Calculated properties

Task: estimate the r2SCAN molecular dynamics result for one impact of a neutral 25 eV Ar atom on reconstructed bare monoclinic HfO2(001) (normal impact, aimed 0.1 Å from the top Hf atom, perpendicular distances of the path 1.72 Å to O level with the top and 0.10 Å to Hf 0.9 Å below the top, slab temperature 0 K) (remark: not checked against measurements; one trajectory, not a mean).
Answer: kinetic energy Ek of Ar after scattering from the surface 12.15 eV, Ar energy retention on reflection 48.6 %, exit angle of the scattered Ar from the surface normal 30 deg and lab-frame scattering angle of reflected Ar w.r.t. its incident direction 150 deg

Q: What does r2SCAN molecular dynamics give for one impact of a neutral 25 eV Ar atom on free-standing single-layer hexagonal BN (incident along the normal, on a line that passes 0.71 Å from B at the top and 0.73 Å from N at the top, slab at 0 K) (remark: not checked against measurements; one trajectory, not a mean)?
A: The kinetic energy Ek of Ar after scattering from the surface is 1.08 eV, the Ar energy retention on reflection is 4.3 %, the exit angle of the scattered Ar from the surface normal is 20 deg and the lab-frame scattering angle of reflected Ar w.r.t. its incident direction is 160 deg.